Computed values

compound, case, theory, Born effective charge Z* of Ta (average) [e], Born effective charge Z* of Zr (average) [e], Born effective charge Z* of Ba (average) [e], Born effective charge Z* of O (average) [e]
"ZrO2:Ba,Ta (6.25 and 12.5 cat%, respectively) in the monoclinic P21/c phase", "σ = 0, single SQS configuration, Zr26Ta4Ba2O64", r²SCAN+rVV10, 6.21, 5.36, 2.90, -2.66